First-principles data

non-crystalline In–Ga–Zn oxide with [In]:[Ga]:[Zn] = 4:2:3, O atom (bonded to 1 In and 3 Zn; 3.72 Å from the defect) at interstitial H (charge -1; as a hydroxyl; nearest metals Ga at 2.3 Å, Zn at 2.5 Å, Zn at 2.5 Å, Zn at 2.5 Å and Ga at 2.6 Å) by r2SCAN meta-GGA (remark: such values missed their lab check; a learned potential made the glass; it may ionize in a larger cell; metals trap two of the electrons, and in HSE06 such forms are almost never as stable as charge +1) => ¹⁷O C_Q -2.51 MHz, electric field gradient asymmetry parameter 0.55
a-InGaZnO$_{4}$ cooled at a rate of 3 × 10¹² K/s, O atom (bonded to 1 In, 2 Ga and 1 Zn; 3.14 Å from the defect) at interstitial H (charge -1; as a hydroxyl; nearest metals Ga at 2.4 Å, Ga at 2.4 Å, In at 2.6 Å, In at 2.7 Å and In at 2.9 Å) by r2SCAN meta-GGA (remark: such values missed their lab check; a learned potential made the glass; metals trap two of the electrons, and in HSE06 such forms are almost never as stable as charge +1) => ¹⁷O C_Q 3.25 MHz, electric field gradient asymmetry parameter 0.41
Ga$_{2}$O$_{3}$ in the amorphous state, O atom (neighbours Ga at 1.84 Å (which has 5 O), Ga at 1.85 Å (3 O), Ga at 1.90 Å (5 O); 2.99 Å from the defect) at interstitial H (charge -1; as H on metal; nearest metals Ga at 1.5 Å, Ga at 2.7 Å, Ga at 2.9 Å, Ga at 3.1 Å and Ga at 3.4 Å) by r2SCAN meta-GGA (remark: such values missed their lab check; a learned potential made the glass; usually not the lowest form at this charge) => ¹⁷O C_Q 4.44 MHz, electric field gradient asymmetry parameter 0.44
non-crystalline In–Ga–Zn oxide with [In]:[Ga]:[Zn] = 10:1:1, O atom (bonded to 3 In at 2.07 to 2.18 Å), defect-free, quenched sample 1 by HSE06 on r2SCAN geometries (remark: such values missed their lab check; a learned potential made the glass) => ¹⁷O C_Q 5.87 MHz
amorphous In-Ga-Zn oxide (In:Ga:Zn = 4:1:1), O atom (bonded to 4 In at 2.14 to 2.63 Å), defect-free, quenched sample 2 by LAK on r2SCAN geometries (remark: such values missed their lab check; a learned potential made the glass) => ¹⁷O C_Q -1.41 MHz
non-crystalline In–Ga–Zn oxide with [In]:[Ga]:[Zn] = 1:1:2, O atom (bonded to 2 Ga and 1 Zn; to 1 In and 2 Ga without the defect; 3.09 Å from the defect) at an O vacancy (charge +2; the missing O was bonded to 1 In, 1 Ga and 2 Zn; nearest metals Zn at 1.8 Å, In at 2.3 Å, Zn at 2.5 Å, Zn at 3.0 Å and Ga at 3.1 Å) by HSE06 on r2SCAN geometries (remark: such values missed their lab check; a learned potential made the glass; includes a lasting rearrangement of the glass) => ¹⁷O C_Q 4.68 MHz
indium zinc oxide (amorphous, 1 In per 5 Zn), O atom (bonded to 2 In and 1 Zn at 1.99 to 2.10 Å), defect-free, quenched sample 2 by LAK on r2SCAN geometries (remark: such values missed their lab check; a learned potential made the glass) => ¹⁷O C_Q -4.25 MHz
non-crystalline In–Ga–Zn oxide with [In]:[Ga]:[Zn] = 1:3:2, O atom (bonded to 2 Ga and 1 Zn; 3.27 Å from the defect) at an O vacancy (charge +2; the missing O was bonded to 1 In, 1 Ga and 1 Zn; nearest metals Zn at 1.7 Å, Ga at 2.0 Å, In at 2.3 Å, Ga at 2.6 Å and Ga at 2.8 Å) by HSE06 on r2SCAN geometries (remark: such values missed their lab check; a learned potential made the glass) => ¹⁷O C_Q 4.84 MHz
non-crystalline In–Ga–Zn oxide with [In]:[Ga]:[Zn] = 1:3:6, O atom (bonded to 1 In, 1 Ga and 2 Zn; 3.96 Å from the defect) at interstitial H (charge -1; as H on metal; nearest metals Zn at 1.7 Å, In at 1.9 Å, Zn at 2.8 Å, Zn at 2.9 Å and Zn at 3.2 Å) by HSE06 on r2SCAN geometries (remark: such values missed their lab check; a learned potential made the glass; usually not the lowest form at this charge) => ¹⁷O C_Q -1.78 MHz
amorphous In2O3, O atom (bonded to 4 In; 3.89 Å from the defect) at an O vacancy holding one H (charge +1; as H on metal; the missing O was bonded to 4 In; nearest metals In at 2.0 Å, In at 2.1 Å, In at 2.4 Å, In at 2.4 Å and In at 3.7 Å) by HSE06 on r2SCAN geometries (remark: such values missed their lab check; a learned potential made the glass) => ¹⁷O C_Q -3.20 MHz
amorphous In-Ga-Zn oxide (In:Ga:Zn = 2:1:1), O atom (bonded to 2 In and 1 Ga at 1.91 to 2.14 Å), defect-free, quenched sample 3 by r2SCAN with semicore states (remark: such values missed their lab check; a learned potential made the glass) => ¹⁷O C_Q 6.22 MHz
indium gallium oxide (amorphous, 2 In per 1 Ga), O atom (bonded to 3 In; 2.98 Å from the defect) at an O vacancy holding one H (charge -1; as H on metal; the missing O was bonded to 2 In and 1 Ga; nearest metals In at 1.8 Å, In at 2.2 Å, Ga at 2.9 Å, Ga at 3.2 Å and Ga at 3.2 Å) by r2SCAN meta-GGA (remark: such values missed their lab check; a learned potential made the glass; it may ionize in a larger cell; metals trap two of the electrons, and in HSE06 such forms are almost never as stable as charge +1) => ¹⁷O C_Q 2.86 MHz, electric field gradient asymmetry parameter 0.23
non-crystalline In–Ga–Zn oxide with [In]:[Ga]:[Zn] = 3:1:2, O atom (bonded to 4 In at 2.13 to 2.45 Å), defect-free, quenched sample 1 by r2SCAN meta-GGA (remark: such values missed their lab check; a learned potential made the glass) => ¹⁷O C_Q 3.02 MHz, electric field gradient asymmetry parameter 0.83
indium gallium oxide (amorphous, 3 In per 1 Ga), O atom (bonded to 2 In and 1 Ga; 3.08 Å from the defect) at an O vacancy holding two H (charge +2; as one H on metal and a hydroxyl; the missing O was bonded to 1 In and 2 Ga; nearest metals In at 1.8 Å, Ga at 1.8 Å, Ga at 2.7 Å, Ga at 2.9 Å and Ga at 3.5 Å) by r2SCAN meta-GGA (remark: such values missed their lab check; a learned potential made the glass) => ¹⁷O C_Q -2.90 MHz, electric field gradient asymmetry parameter 0.44
non-crystalline In–Ga–Zn oxide with [In]:[Ga]:[Zn] = 5:1:3, O atom (bonded to 4 In; 2.22 Å from the defect) at interstitial H (charge +1; as a hydroxyl; nearest metals In at 2.6 Å, Zn at 2.6 Å, In at 2.6 Å, In at 2.6 Å and In at 2.7 Å) by HSE06 on r2SCAN geometries (remark: such values missed their lab check; a learned potential made the glass) => ¹⁷O C_Q 2.46 MHz